Formula & Case & Theory & Ge-Sn Wiberg bond order (bond to the leaving group) & Intrinsic atomic orbital charge on the central Ge [e] & Intrinsic atomic orbital charge on the leaving Sn [e] & Ge-O Wiberg bond order (new bond) \\
\hline
intermediate 1 for oxidative attack of H2O2 on the Ge-Sn bond of GeF3-SnH3 (GeSn model cluster) in aqueous solution & 3 further explicit waters, etchant at 1 mol/L, multistep oxidation; at this point: adduct & ωB97M-V/SMD//B3LYP-D4 & 0.83 & 1.33 & 0.68 & 0.30 \\